Computed values

| Compound | Symmetry | Case | Method | Remark | Result |
|---|---|---|---|---|---|
| O₂(ads) → 2 O(ads) on the Rh(111) surface with a preadsorbed MeCp coverage of 1.9 nm⁻² | - | 1.57 nm² cell | RPBE//rev-vdW-DF2 | any barrier to entering the layer is left out | energy of the transition state relative to the gas-phase reactant -0.94 eV |
| RuAl | Pm3̄m | K diffusion via vacancies, on Ru's site, paired with a vacancy of Ru | DFT (r2SCAN) | - | Bader charge of K (in the lowest state) 0.48 e; magnetic moment of K (in the lowest state) 0 μB; relaxation volume (in the lowest state) 14.1 Å³; shortest K-Al distance (in the lowest state) 2.73 Å; shortest K-Ru distance (in the lowest state) 2.98 Å |
| polar Pca2_1 ZrO₂(111) slab between the (0001) faces of two ruthenium electrodes shorted together | - | 8 cation planes thick, hcp Ru strained to fit the film, abrupt single-domain model, polarization counted from cubic fluorite | LDA on r2SCAN+rVV10 geometries | not checked against measurements | out-of-plane electric field in the film (negative if it opposes the polarization) 1.1 MV/cm |
| defect complex of an oxygen vacancy and an added nitrogen atom near the a-Al₂O₃/a-InGaZnO₄ heterointerface | - | 2.0 Å into the amorphous Al2O3 from interface 2 | HISS | one site in one model; a metastable level in HSE06; the same calculation in HSE06 missed its lab check | transition level above valence band of amorphous InGaZnO4 (+3/+2) 1.02 eV; transition level above valence band of amorphous InGaZnO4 (+2/+1) 1.88 eV |
| Na-doped CdTe (F-43m, 9.0×10²⁰ cm⁻³, 6.25% of Cd sites substituted) | - | periodic array of neutral dopants, at the undoped r2SCAN+rVV10 lattice, no spin-orbit coupling | LAK on r2SCAN geometries | the same calculation in HSE06 missed its lab check | rise of the absorption edge 0.468 eV; optical effective mass of the holes 0.715 m_e; unscreened plasma energy 1.32 eV |
| one In adatom at the triangular-microfaceted B step of the Cu(111) surface | - | - | transition-state theory on r2SCAN+rVV10 | this method missed its lab check on barriers | rate per path of descending the step by a hop (25 °C) 5.6e+06 s⁻¹; rate per path of descending the step by a hop (100 °C) 6.2e+07 s⁻¹; rate per path of descending the step by a hop (250 °C) 9.6e+08 s⁻¹; rate per path of descending the step by a hop (400 °C) 4.4e+09 s⁻¹ |
| a shorted capacitor of tetragonal (P4mm) KNbO3 (001) between Rh-ended RhAl(001) electrodes | - | 16 cation planes thick, ending in NbO2 below and KO above, CsCl-type RhAl strained to fit the film, abrupt single-domain model, polarized toward the top interface, planes counted from the interface that the polarization points away from | r2SCAN+rVV10 | not checked against measurements; the electrode is strained by up to 5.6% | out-of-plane polar cation-anion offset in cation plane 7 0.15 Å; out-of-plane polar cation-anion offset in cation plane 8 0.10 Å; out-of-plane polar cation-anion offset in cation plane 9 0.15 Å; out-of-plane polar cation-anion offset in cation plane 10 0.10 Å; out-of-plane polar cation-anion offset in cation plane 11 0.15 Å; out-of-plane polar cation-anion offset in cation plane 12 0.10 Å |
| a-HfO₂/ML-MoS₂ | - | Mo atom (bonded to 5 S at 2.38 to 2.39 Å and 1 Cl at 2.45 Å; bonded to the added Cl; 3.1 Å into the monolayer MoS2 from the other interface) at Cl on S's site with added H (charge +2; 0.6 Å into the monolayer MoS2 from the interface) in a stack | HSE06 ΔSCF on HSE06+D3(BJ) geometries | atoms' shifts narrowly missed their lab check; one small model of the interface | core-level Mo 3d binding-energy shift (relative to the mean line inside the monolayer MoS2 without the defect) 0.59 eV |
| the reaction Pt(CH3)2(cod)* → Pt(CH2)(CH3)(cod)* + H* on Pt(111) | - | cod: 1,5-cyclooctadiene | harmonic transition-state theory on optB88-vdW//rev-vdW-DF2 | the same calculation in rev-vdW-DF2 missed its lab check on barriers; an adsorbate's ring lies on the surface, and has nearly left its metal; it probably has a faster way to split | log10 of the backward rate constant in s⁻¹ (300 °C, per site at unit coverages) 5.6 |
| aminated monoclinic HfO₂(001) with 3.8 × 10¹⁴ cm⁻² bridging NH₂ and 3.8 × 10¹⁴ cm⁻² bridging OH | - | surface O atom (bonded to 2 Hf, and to Mo of the adsorbate; accepting an H bond from O; 0.3 Å below the adsorbate-free surface's top heavy atom) beside the adsorbed product of the step N-H* + MoO2Cl2 → N-MoO2Cl* + HCl, coverage 0.95 per nm² | PBEsol ΔSCF on r2SCAN+rVV10 geometries | its lab check passed, but had no case like this; the surface is metastable, as it has a lower form; the product may have lower forms | core-level O 1s binding energy (from the vacuum level of the adsorbate-free surface, calibrated to one measured line) 534.96 eV; core-level O 1s binding-energy shift (relative to the substrate's own line) 0.15 eV |
| amorphous 1:1:2 indium-gallium-zinc oxide | - | Ga atom (bonded to 4 O; 3.80 Å from the defect) at an O vacancy holding one H (charge -1; as H on metal; the missing O was bonded to 2 Ga and 1 Zn; nearest metals Ga at 1.5 Å, Ga at 1.7 Å, Zn at 2.1 Å, Zn at 3.2 Å and Zn at 3.4 Å) | DFT (r2SCAN) | not checked against measurements; a learned potential made the glass; metals trap two of the electrons, and in HSE06 such forms are almost never as stable as charge +1; without the cell's charged background, about 0.2 eV higher per unit of positive charge; with the core hole its sign may differ | initial-state Ga 1s binding-energy shift (relative to its element's mean in the defect-free film) 0.22 eV; initial-state Ga 1s binding-energy shift (relative to the same atom without the defect) -0.07 eV |
| amorphous ternary oxide containing indium and zinc in a mole ratio of 5 to 1 | - | O atom (bonded to 4 In; 3.55 Å from the defect) at an O vacancy (charge +2; the missing O was bonded to 3 In and 1 Zn; nearest metals In at 2.2 Å, In at 2.3 Å, Zn at 2.7 Å, In at 2.7 Å and In at 3.4 Å) | LAK on r2SCAN geometries | such values missed their lab check; a learned potential made the glass; the sign means little, as η is near 1 | quadrupole coupling C_Q of ¹⁷O -0.73 MHz |